Calculated properties

r²SCAN+SOC predicts that tetragonal KV$_2$S$_2$O (P4/mmm) has a density of states within about 0.4 eV of the Fermi level of 0.296 states/eV per atom, a largest spin moment on one atom of 1.985 μB and a largest orbital moment on one atom, in size of 0.014 μB.